r2SCAN with HSE06 band edges predicts that an As$_{\mathrm{O}}$ center in c-In$_{2}$O$_{3}$ (remark: an unsure finite-size correction; the carriers may be the host's own; a charge may not be stable; the host's gap may be too narrow; this method missed its lab check) has a transition level above valence band (+7/+5) of 0.38 eV and a transition level below conduction band (+7/+5) of 2.22 eV. r2SCAN predicts that Sn solute atom at the [001] symmetric tilt Σ5 (310) grain boundary in face-centred cubic Ir (Γ = 1/0.94 atoms/nm²) (remark: only its sign was checked against measurements) has a Rice-Wang change in the work of separation per solute atom (negative if embrittling) (solute at its most stable site on either fracture surface) of -1.98 eV and a change in the work of separation per area (solute at its most stable site on either fracture surface) of -0.34 J/m².